DFT results

Compound	Symmetry	System	Method	Remark	Isotropic HFCC of niobium-93 [MHz]
monoclinic HfO2	#14	Nb_{Hf}–Zr_{Hf}, charge -1, spin 1, about C1 symmetry, nucleus: Nb with 7 O at 2.11 to 2.28 Å, part of the defect and with the most spin	hybrid DFT (HSE06)	transition-metal guests' couplings missed their lab check; much of the isotropic part may be the PAW potential's error; the PAW potential put a test molecule's isotropic part far off; the orbital term is left out, and may be large	-256